Calculated properties

According to r²SCAN-L, the point defect Vac(Mg)^0 in Cu2Mg [P6_3/mmc] (Cu-rich limit, 36-atom supercell) (remark: doubtful: it includes the strain energy of another functional's geometry) has a formation energy of 1.25 eV.
At the r²SCAN level, the (100) facet of NiCuO2 [C2/m] (12.1-Å-thick slab) (remark: doubtful) shows an ionization energy of 5.01 eV.
At the MS0 level, CaMgGe [P4/nmm] shows a computed widest gap near the Fermi level of 0.321 eV and a computed gap between filled and empty levels of 0.321 eV.
At the r²SCAN level, the point defect O(Cl) in SnCs2Cl4Br2 [I4/mmm] (1 out of 16) shows a computed widest gap near the Fermi level of 1.901 eV and a computed gap between filled and empty levels of 1.901 eV.
At the r²SCAN level, the (110) facet of Ga4IrFeY2 [Amm2] (8.9-Å-thick slab) (remark: not the ground state) shows a computed band gap of 0.00 eV.
At the vdW-DF2 level, the point defect Ge(In) in Al5InSb6 [P3m1] (1 out of 4) (remark: doubtful: it includes the strain energy of another functional's geometry) shows a substitution energy of 0.68 eV.
At the r²SCAN level, the (100) facet of PdMnP [P4/nmm] (5.4-Å-thick slab) shows a mean distance to the nearest neighbour of 2.369 Å, a distance between the film's outermost nuclei of 4.253 Å and a shortest distance between two atoms of 2.347 Å.
At the GGA-PBEsol level, Cu substituting for Zn in orthorhombic ZnSiN2 [Pna21] (1 in 8) shows a net spin moment of the cell of 1 μB and a largest spin moment on one atom of 0.466 μB.
At the r²SCAN level, Al3Ga2InSb2P4 [P1] shows a volume of 23.8 Å³ per atom.
According to HSE06, the (001) facet of B1 ThC (10.6-Å-thick slab) (remark: doubtful: it includes the strain energy of another functional's geometry) has a surface energy of 0.87 J/m².
At the r²SCAN+rVV10 level, the point defect Vac(Ca)^0 (site 1 of 3) in Ag6Ca5Sr [P2/m] (supercell size: 24 atoms) shows a density of states within about 0.4 eV of the Fermi level of 0.590 states/eV per atom.
At the r²SCAN level, a neutral Te vacancy (site 3 of 4) in Th7Te12 [P-6] (38-atom cell) shows a mean outward shift of the defect site's first shell of neighbours of 0.011 Å and a largest shift of a host atom of 0.326 Å.
At the r²SCAN+D3(BJ) level, a two-dimensional crystal of SbVS4 [C2/m] (layer number N = 1) shows a magnetic moment of 0.30 μB per atom.
At the r²SCAN level, the (110) facet of InIr2W [P4/mmm] (16.1-Å-thick slab) shows a surface energy of 2.21 J/m².
According to TPSSh, the point defect Sb(Bi) in rhombohedral AlBiO3 (25% Sb-doped) has a computed widest gap near the Fermi level of 3.570 eV and a computed gap between filled and empty levels of 3.570 eV.
According to r²SCAN+D3(BJ)-ATM, the point defect S(Se) (site 1 of 2) in BPSe4 [P222] (1 out of 32) has a computed widest gap near the Fermi level of 1.747 eV and a computed gap between filled and empty levels of 1.747 eV.
At the GGA-PBEsol level, the (110) facet of AlAuS2 [P2/c] (12.6-Å-thick slab) shows an ionization energy of 5.92 eV.
At the LDA level, a neutral Si-on-Sn antisite (next to 1 Ge, 1 Si and 2 Sn) in Sn5Ge4Si3 [Cm] (36-atom cell, from the pure elements) (remark: doubtful: it includes the strain energy of another functional's geometry) shows a formation energy of -0.16 eV.
According to MACE-MPA-0 (machine-learned potential), Cu4Ni4Pt [I4/mmm] has a shear modulus (Hill average) of 67.59 GPa, a Young's modulus (Hill average) of 178.8 GPa, an elastic constant C11 of 287.6 GPa, an elastic constant C12 of 77.93 GPa, an elastic constant C13 of 144.2 GPa and an elastic constant C33 of 204.7 GPa.
At the PET-OMAD-S (machine-learned potential) level, the (11-20) facet of Cu2PtRh [R3m] (6.6-Å-thick slab) shows a surface energy of 2.20 J/m².
At the r²SCAN level, the point defect Ru(Rh) in Ag2RhSr5 [P-1] (1 out of 4) shows a lattice constant a of 7.458 Å, a lattice constant b of 8.437 Å, a lattice constant c of 9.836 Å, a mean distance from the doped site to its 6 nearest neighbours of 2.956 Å and a change in volume per atom of -0.442 %.
According to r²SCAN, the point defect Va(O)^0 (3-fold site) in NbVO4 [C2/c] (24-atom supercell, elemental reference states) has a formation energy of 4.35 eV.
At the HSE06 level, Sc2PbZrO6 [Pmn21] shows a lattice constant a of 7.904 Å, a lattice constant b of 5.776 Å and a lattice constant c of 5.462 Å.
According to GGA-PBEsol, HfAu4 [Fmmm] (remark: doubtful: it relaxed to a cell whose proportions differ from the given one's by over 8%) has a computed band gap of 0.00 eV.
According to LDA, the (100) surface of LaAg2Zn2 [I4/mmm] (8.5 Å film) has a computed band gap of 0.00 eV.
At the HSE06+D3(BJ) level, Nb substituting for Ti in ZrTiSe3Te [P3m1] (1 in 4) shows a substitution energy of 1.27 eV.
At the HSE06 level, the point defect Cd(Nb) in Nb3Te4 [P6_3/m] (1 out of 18) (remark: doubtful: it includes the strain energy of another functional's geometry) shows a substitution energy of 1.78 eV.
At the GGA-PBEsol level, the point defect Vac(Mg)^0 in LaMg2Si2 [I4/mmm] (25-atom supercell, elemental reference states) shows a formation energy of 1.51 eV.
At the GGA-PBEsol level, Al2In2SeS3 [Cm] shows a density of states within about 0.4 eV of the Fermi level of 0.079 states/eV per atom.
At the GAM level, the (010) facet of Ni2Pt3Co [Cmmm] (11.4-Å-thick slab) shows a work function of 4.98 eV.
At the r²SCAN level, the (010) facet of PtNa2S2 [Immm] (13.2-Å-thick slab) shows an electron affinity of 4.15 eV.
According to rVV10, the point defect Ti(Te)^0 (site 2 of 4) in TiHf3Se4Te4 [P3m1] (36-atom supercell, elemental reference states) has a formation energy of 3.04 eV.